Computed values

Formula	Space group	Method	Remark	Result
Zr3Sb	I-4	revTPSS	-	density 7.21 g/cm3; DOS at EF 0.73 per eV per atom
R-3m Bi3Se4(0001) on Fm-3m CaF2(111), fit 2	-	r2SCAN+rVV10	-	minimum distance across the interface d_min 3.03 Å; interface dipole potential step ΔV 0.145 eV
Pnma CaMnO3(001) on R-3m NaN3(01-12)	-	r2SCAN+rVV10	-	work of separation 0.833 J/m²; minimum distance across the interface d_min 2.25 Å; interface dipole potential step ΔV 0.931 eV
R-3m cuprous chromite (1-102)/I-4 zinc aluminum telluride (001) junction, lattice match 3	-	r2SCAN+rVV10	-	work of separation 0.889 J/m²; minimum distance across the interface d_min 1.76 Å; interface dipole potential step ΔV -1.26 eV
P4/nmm praseodymium oxybromide (001)/Fm-3m germanium telluride (100) heterojunction	-	r2SCAN+rVV10 with HSE06 band edges	4f levels left out	valence band lineup (PrOBr measured from GeTe) -3.41 eV; conduction band lineup (PrOBr measured from GeTe) 1.68 eV
Fm-3m platinum (110)/I4_1/amd Mg2NF (101) junction, lattice match 3	-	r2SCAN+rVV10	-	minimum distance across the interface d_min 2.19 Å; interface dipole potential step ΔV 2.30 eV
Pnma GeSe(100) on F-43m AlAs(110)	-	r2SCAN+rVV10 with HSE06 band edges	-	valence band lineup (GeSe measured from AlAs) 0.476 eV; conduction band lineup (GeSe measured from AlAs) -0.172 eV
IrTi–a-Al2O3 interface	-	r2SCAN	a learned potential made the glass	vacuum WF of the gate electrode with the dielectric removed 3.56 eV; work per unit area to separate the interface without relaxation 2.65 J/m²
Pm-3m TiTc (100)/I4/mcm Cr5B3 (112) junction	-	r2SCAN+rVV10	-	work of separation 5.79 J/m²; minimum distance across the interface d_min 2.13 Å; Φ(TiTc) − Φ(Cr5B3) 0.254 eV
Pnna BiNbO4(110) on Pnma SrCaSn(101)	-	r2SCAN+rVV10	-	work of separation 2.19 J/m²; minimum distance across the interface d_min 2.18 Å; interface dipole potential step ΔV 1.25 eV
P6_3mc aluminum nitride (11-20)/R-3m sodium azide (01-12) heterojunction	-	r2SCAN+rVV10 with HSE06 band edges	-	valence band lineup (AlN measured from NaN3) 1.49 eV; conduction band lineup (AlN measured from NaN3) 1.90 eV
InAs0.125Sb0.875/In0.9375Al0.0625Sb heterojunction, coherently strained to (001)-oriented In0.9375Al0.0625Sb	-	HSE06 with spin–orbit coupling	a layer has next to no gap	conduction band lineup (In0.9375Al0.0625Sb measured from InAs0.125Sb0.875) 0.248 eV; valence band lineup (InAs0.125Sb0.875 measured from In0.9375Al0.0625Sb) 0.00781 eV; computed Eg(InAs0.125Sb0.875) -0.0626 eV; computed Eg(In0.9375Al0.0625Sb) 0.193 eV